Simulation summary

## rhombohedral Hf<sub>2</sub>Zr<sub>2</sub>V<sub>3</sub>Fe<sub>3</sub>W<sub>2</sub> (R3m, rhombohedral)
DFT-r2SCAN results
average volume per atom: 16.2 Å3/atom

## Fr3As (P63/mmc)
DFT-r2SCAN results
average volume per atom: 52.8 Å3/atom

## Ti3FeCoZn (I4/mmm)
PET-OMat-S (machine-learned potential) results
average volume per atom: 13.9 Å3/atom

## triclinic Mg<sub>4</sub>Zr<sub>3</sub>TiO<sub>12</sub> (P-1, triclinic)
DFT-PBEsol results
average volume per atom: 11.0 Å3/atom